Computed values

## monoclinic HfO2 (P21/c), Al on Hf's site next to interstitial H, charge +1, spin 1/2, about C1 symmetry, nucleus: O with 3 Hf at 2.05 to 2.15 Å, 2.61 Å from the atom with the most spin
HSE06 results
remark: a lower, rearranged state exists
¹⁷O HFC principal value A_ii (lowest in magnitude): 1.12 MHz
¹⁷O principal hyperfine coupling constant (middle by magnitude): 1.47 MHz
principal component of A(¹⁷O) with the largest absolute value: -40.8 MHz
core spin-polarisation contribution to A_iso(¹⁷O): 11.8 MHz

## alpha-quartz O2Si (#154), B dopant on a Si site adjacent to an O vacancy, charge 0, spin 1/2, about C1 symmetry, nucleus: O with 1 B at 1.36 Å and 1 Si at 1.61 Å, 3.95 Å from the atom with the most spin
HSE06 results
¹⁷O HFC principal value A_ii (lowest in magnitude): -2.56 MHz
¹⁷O principal hyperfine coupling constant (middle by magnitude): -2.58 MHz
principal component of A(¹⁷O) with the largest absolute value: -5.76 MHz
core spin-polarisation contribution to A_iso(¹⁷O): 0.63 MHz